Computed values

- AgAuAl2S4 in P3m1, (3+3) SL: r2SCAN CBM effective mass 0.50 m0
- ZnSiO3 (zinc metasilicate) in R3c: mTASK CBM effective mass 0.35 m0
- Fe4Ti2SiGe in P4/nmm, (2+2) SL: r2SCAN (remark: doubtful) CBM effective mass 1.33 m0
- Fr2PtH2 in I4/mmm: PBEsol CBM effective mass 0.31 m0
- Ba2SrMgSe2S2 in P2/m, 2 + 2 superlattice: r2SCAN CBM effective mass 0.45 m0
- BaHOCl in P6_3mc: optPBE-vdW CBM effective mass 0.43 m0
- GeSSe in C2/m: LDA CBM effective mass 0.55 m0
- YBiO4 in C2/c: HSE06 CBM effective mass 0.39 m0
- RbAlAs in C2/m: MS1 CBM effective mass 0.40 m0
- CsAuCl4 in C2/c: r2SCAN (remark: doubtful) CBM effective mass 7.03 m0
- NaCuBrI in P3m1: r2SCAN+D4 CBM effective mass 0.25 m0
- Ba2Sr2AgAuO4F2 in C2/m, (4+4) SL: r2SCAN CBM effective mass 1.52 m0